DFT results

| Compound | Symmetry | System | Method | Remark | Result | observed |
|---|---|---|---|---|---|---|
| BiSTe | C2/m, no. 12 | +2% biaxial strain in the (001) plane | GGA-PBEsol | - | lattice constant a 15.12 Å; lattice constant b 4.351 Å; lattice constant c 5.672 Å; density 6.627 g/cm³; mean distance to the nearest neighbour 2.714 Å; shortest distance from S to its first shell of neighbours 2.621 Å | - |
| intermetallic MnCuZn6 | P4/mmm, no. 123 | +2% biaxial strain in the (001) plane | GGA-PBEsol | - | lattice constant a 3.958 Å; lattice constant c 6.795 Å; density 7.967 g/cm³; mean distance to the nearest neighbour 2.602 Å; shortest distance from Zn to its first shell of neighbours 2.596 Å; longest distance from Zn to its first shell of neighbours 2.799 Å | - |
| intermetallic V3FeCo4 | I4/mmm, no. 139 | at 2.5 GPa | GGA-PBEsol | - | lattice constant a 3.522 Å; lattice constant c 13.91 Å; density 8.554 g/cm³; mean distance to the nearest neighbour 2.450 Å; shortest distance from Co to its first shell of neighbours 2.441 Å; longest distance from Co to its first shell of neighbours 2.541 Å | - |
| ordered ScGa2Al0.5In0.5O6 | C2, no. 5 | -1% uniaxial strain along [100] | r²SCAN | - | lattice constant a 9.563 Å; lattice constant b 9.084 Å; lattice constant c 5.321 Å; density 5.112 g/cm³; mean distance to the nearest neighbour 1.881 Å; shortest distance from Ga to its first shell of neighbours 1.822 Å | - |
| Ti2Cu3 | P4/nmm | +2.4% biaxial strain in the (001) plane | r²SCAN | - | lattice constant a 3.193 Å; lattice constant c 13.64 Å; density 6.841 g/cm³; mean distance to the nearest neighbour 2.601 Å; shortest distance from Cu to its first shell of neighbours 2.573 Å; longest distance from Cu to its first shell of neighbours 3.193 Å | unstrained Ti2Cu3 (Ti2Cu3 type, P4/nmm): a = 3.14 Å |
| Ge2Nb3SiV3 | P-62m, no. 189 | - | GGA-PBEsol | - | lattice constant a 6.744 Å; lattice constant c 3.406 Å; density 7.488 g/cm³; mean distance to the nearest neighbour 2.528 Å; shortest distance from V to its first shell of neighbours 2.403 Å; longest distance from V to its first shell of neighbours 2.938 Å | - |
| intermetallic Pt7Co | I4/mmm, no. 139 | - | GGA-PBEsol | not the ground state | lattice constant a 5.487 Å; lattice constant c 7.752 Å; density 20.27 g/cm³; mean distance to the nearest neighbour 2.742 Å | - |
| Mn2IrCo2CuAl2 | P-4m2 | P-4m2 order with 100% unlike pairs | GGA-PBEsol | - | lattice constant a 4.118 Å; lattice constant c 5.719 Å; density 9.200 g/cm³; mean distance to the nearest neighbour 2.496 Å | - |
| chromium aluminum carbide (Cr5Al2C3) | R-3m, no. 166 | - | r²SCAN | - | lattice constant a 2.912 Å; lattice constant c 45.50 Å; density 5.218 g/cm³; mean distance to the nearest neighbour 2.136 Å | - |
| Cd5HgS5Te | P3m1 | at 8 GPa | r²SCAN | - | lattice constant a 4.091 Å; lattice constant c 20.04 Å; density 6.005 g/cm³; mean distance to the nearest neighbour 2.486 Å; shortest distance from S to its first shell of neighbours 2.442 Å; longest distance from S to its first shell of neighbours 2.494 Å | - |
| copper zinc oxide (Cu2ZnO4) | I41/a, no. 88 | +1.2% biaxial strain in the (001) plane | r²SCAN | - | lattice constant a 5.412 Å; lattice constant c 9.404 Å; density 6.184 g/cm³; mean distance to the nearest neighbour 1.881 Å; shortest distance from Cu to its first shell of neighbours 1.833 Å; longest distance from Cu to its first shell of neighbours 1.842 Å | - |
| intermetallic Ta6AgAu | P4/mmm, no. 123 | - | r²SCAN | - | lattice constant a 3.366 Å; lattice constant c 25.18 Å; density 16.19 g/cm³; mean distance to the nearest neighbour 2.837 Å | - |